Simulation summary

crystal; functional; remark; bond dissociation energy at 0 K [eV]
gas-phase ZnCl(O2CH) fragmenting into Zn(O2CH) and atomic chlorine; ωB97M-V//ωB97X-D3(BJ); not checked against measurements; 4.41